Calculated properties

At the MACE-MPA-0 (machine-learned potential) level, a Mg-on-Si substitution (next to 1 Ge and 3 Si) in trigonal GeSi<sub>3</sub> [#156] (on 1 of 27 sublattice sites) shows an energy of substitution of 1.25 eV. At the DFT-r2SCAN level, an I-on-Se substitution in tetragonal Sc<sub>2</sub>O<sub>2</sub>Se [#139] (on 1 of 5 sublattice sites) shows an energy of substitution of 1.34 eV. At the DFT (LDA) level, a Zr-on-Sc substitution in rhombohedral ScGaAlInO<sub>6</sub> [#146] (on 1 of 4 sublattice sites) shows an energy of substitution of 1.83 eV. At the DFT-PBE level, an As-on-Ge substitution in trigonal GeSi<sub>4</sub>C [#156] (at a (0001) biaxial strain of -2% (ordered structure's axes), site fraction 1/4) (remark: doubtful: it includes the strain energy of another functional's geometry) shows an energy of substitution of 0.02 eV. According to DFT (LDA), a F-on-O substitution in t-ZrO<sub>2</sub> (on 1 of 16 sublattice sites) (remark: doubtful: it includes the strain energy of another functional's geometry) has an energy of substitution of 1.64 eV. At the DFT-r2SCAN level, a Ta-on-Sc substitution in B2 ScAl (on 1 of 16 sublattice sites) shows an energy of substitution of 1.49 eV. According to DFT (LDA), a Sn-on-Nb substitution in monoclinic NbW<sub>3</sub>Te<sub>8</sub> [#6] (on 1 of 4 sublattice sites) (remark: doubtful: it includes the strain energy of another functional's geometry) has an energy of substitution of 2.91 eV. At the DFT-PBEsol level, a Sb-on-Sn substitution in rock-salt SnP [#225] (on 1 of 16 sublattice sites) (remark: doubtful) shows an energy of substitution of 0.25 eV. According to PW91, a Li-on-Zn substitution in cubic Zn<sub>4</sub>TeSe<sub>3</sub> [#215] (on 1 of 16 sublattice sites) (remark: doubtful: it includes the strain energy of another functional's geometry) has an energy of substitution of -0.03 eV. At the r2SCAN+D3(BJ) level, a Ga-on-Sn substitution (site 2 of 2) in trigonal TiSn<sub>2</sub>S<sub>3</sub>Se<sub>3</sub> [#156] (on 1 of 8 sublattice sites) (remark: doubtful: it includes the strain energy of another functional's geometry) shows an energy of substitution of 0.45 eV. According to DFT-PBEsol, a Ga-on-Sn substitution in tetragonal Cd<sub>2</sub>SnS<sub>2</sub>Se [#107] (on 1 of 5 sublattice sites) has an energy of substitution of -0.13 eV. At the DFT (LDA) level, an In-on-Zn substitution in cubic Mg<sub>3</sub>ZnO<sub>4</sub> [#221] (on 1 of 4 sublattice sites) (remark: doubtful: it includes the strain energy of another functional's geometry) shows an energy of substitution of 2.24 eV.